Simulation summary

hydroxylated m-HfO2(-111) with terminal and bridging OH coverages of 2.3 and 2.3 nm⁻², W atom (in C12H30N4W; bonded to 4 N, and to 2 O of the surface) of reacted W(NtBu)2(NMe2)2 (turned into C12H31N4OW (with OH from the slab, on Hf and O)), adsorbate coverage of 0.57 per nm² by PBEsol ΔSCF on r2SCAN+rVV10 geometries (remark: not checked against measurements; other products may be lower; less sure for a transition metal in a compound) → core-level W 4f7/2 binding-energy shift (relative to W bonded to 4 N in gaseous W(NtBu)2(NMe2)2) 0.34 eV
SiBr3CH3* → SiBr2CH3* + Br* on the Si/Ti-terminated C54-TiSi2(131) surface (lattice parameters a < b < c) by rev-vdW-DF2 (remark: this method missed its lab check) → activation barrier from the adsorbed reactant 0.11 eV, energy of the transition state relative to the gas-phase reactant -1.05 eV
amorphous oxide with a metal composition of In:Ga:Zn = 3:2:1, O atom (neighbours Ga at 1.88 Å (which has 4 O), Zn at 2.07 Å (4 O), In at 2.10 Å (4 O), Zn at 2.49 Å (5 O); 2.48 Å from the defect) at an O vacancy (charge +2; the missing O was bonded to 1 In, 1 Ga and 2 Zn; nearest metals In at 2.2 Å, Zn at 2.3 Å, Ga at 2.5 Å, Zn at 2.6 Å and In at 3.6 Å), spectral broadening 1 eV, measured ZnO peak used as the energy calibration standard by r2SCAN with half a core hole (remark: such values missed their lab check; a learned potential made the glass; includes a lasting rearrangement of the glass) → onset of the O K-edge absorption (where the cross-section reaches 0.25 Mb) 531.83 eV, centroid of the O K-edge absorption (over 528 to 548 eV) 538.29 eV, peak energy of the O K-edge absorption (1st of 2 peaks) 534.1 eV, peak energy of the O K-edge absorption (2nd of 2 peaks) 537.4 eV
wurtzite beryllium monoxide in P6_3mc, vacancy–vacancy complex (V_O–V_O), charge -2, atom: O with 3 Be at 1.55 Å, 2.9 Å from the defect by HSE06 ΔSCF on r2SCAN geometries (remark: such values missed their lab check) → core-level O 1s binding-energy shift (relative to the perfect crystal) -2.60 eV
monoclinic zirconium(IV) oxide in P2_1/c, Ga–Ta complex (Ga_Zr–Ta_Zr), charge -1, spin 1/2, about C1 symmetry, nucleus: Ga with 6 O at 1.92 to 2.23 Å, part of the defect, 3.71 Å from the atom with the most spin by HSE06 (remark: the isotropic part lacks core polarization) → principal ⁶⁹Ga hyperfine value (smallest in size) 30.8 MHz, principal ⁶⁹Ga hyperfine value (middle in size) 30.9 MHz, principal ⁶⁹Ga hyperfine value (largest in size) 32.8 MHz
iridium(IV) oxide (IrO2) in P4_2/mnm, Ar hopping between interstitial positions, highest-lying saddle configuration for diffusion in 3D, argon neighboured by 3 Ir and 6 O, host iridium dislodged from lattice sites by r2SCAN → shortest Ar-Ir distance 2.18 Å, shortest Ar-O distance 2.20 Å, distance of Ar from the nearest ideal Ir site (a vacated one) 1.15 Å, length of Ar's hop 1.71 Å
interstitial O defect in the near-interface region of an amorphous HfO2/monolayer MoS2 stack, 0.4 Å into the monolayer MoS2 from interface 1, bonded to 3 Hf at charge +1, bonded to 3 Hf at charge -2 by HISS (remark: one site in one model; includes a wider rearrangement of the stack; the defect moves or rebonds away from this site; not converged with the cell's size; its depth differs with its charge; the same calculation in HSE06 missed its lab check) → effective correlation energy U (charge 0) 3.70 eV, effective correlation energy U (charge -1) -2.44 eV
S diffusion along the coincidence interface of Ir(111) with bcc Ta(110), matched at 6:5 surface cells, rotated by 19.5°, Ta strained by 0.8% and -1.3% by PBEsol (remark: the same calculation in r2SCAN missed its lab check; an idealized interface; metastable, as the host can rebuild around the defect; the defect probably lies lower away from the interface) → energy of the S interstitial or interstitialcy above the most stable state of S there 0.00 eV
polar orthorhombic (Pca21) HfO2 with Ti on 6.25% of the cation sites, ε = +1% (biaxial), (001) film, Hf30Ti2O64 SQS supercell, uniform P reversal, oxygen moving across the cation planes via a Pbcm structure by LDA (remark: not checked against measurements) → switching barrier 151.6 meV per formula unit, energy of the reversed state relative to the start, with the dopants left in place 0.1 meV per formula unit, spontaneous polarization (half the charge switched along c) 68.6 μC/cm²
luzonite-type Ga0.75Al0.25As, Ni-on-Al substitution, atomically ordered alloy by r2SCAN with HSE06 band edges (remark: this method missed its lab check) → highest stable charge 0.00 e
SiH3N(CH3)2(ad) → SiH2N(CH3)2(ad) + H(ad) on Ni/Si-terminated NiSi(111) precovered with PF3 at 2.6 × 10¹⁴ cm⁻², supercell area of 1.16 nm² by r2SCAN+rVV10//rev-vdW-DF2 (remark: the same calculation in rev-vdW-DF2 missed its lab check on clean surfaces' barriers; the saddle has no imaginary mode on a rigid slab; the layer rearranges into a higher form than its reference, and a lower one may exist) → energy of the transition state relative to the gas-phase reactant -1.04 eV
subsurface interstitial S under the Si-terminated NiSi2(111) surface, 2.0 S atoms/nm², most stable site 2.58 to 5.16 Å deep by rev-vdW-DF2 (remark: a whole plane shifted sideways, so it may depend on the slab's size) → largest displacement of a host atom 0.71 Å, strain energy of the host lattice 3.40 eV
NH3-aided breaking of the Si-Si bond by H2O under aqueous conditions in silicon modeled as the cluster SiH(OH)2-SiH3, 3 extra explicit H2O, [etchant] = 1 M, associative pathway by PBE0-D3(BJ)/SMD//B3LYP-D4 (remark: this method missed its lab check) → Gibbs energy of the product complex relative to the separated reactants (25 °C) -90.5 kJ/mol
HfZrO4 in Pc, W on Hf's site next to interstitial H, net spin 1 μB at charge 0 and 2 μB at charge -1, in a metastable form at charge 0 by DD-r2SCAN (remark: such barriers missed their lab check, and real ones can be far lower) → classical capture barrier from the configuration-coordinate curves (electron capture at charge 0) 0.23 eV, Marcus capture barrier (electron capture at charge 0) 0.21 eV
3C-SiC in F-43m, Mn on Si's site, net spin 3 μB at charge 0 and 4 μB at charge -1 by r2SCAN + one-dimensional multiphonon theory with HSE06 coupling (remark: such values missed their lab check badly, and real capture can be far faster) → direct multiphonon capture cross-section at 300 K (electron capture at charge 0) 1.5e-15 cm²
isolated Au adatom on Ru(0001) under 1.5% biaxial compressive strain by r2SCAN+rVV10 (remark: the program warned about an electronic state) → distance to the nearest Ru atom (at the easiest hop's saddle) 2.61 Å, height above the clean surface's outermost atom (at the easiest hop's saddle) 2.21 Å, Bader charge (at the easiest hop's saddle) -0.25 e, magnitude of its Hirshfeld spin moment (at the easiest hop's saddle) 0.00 μB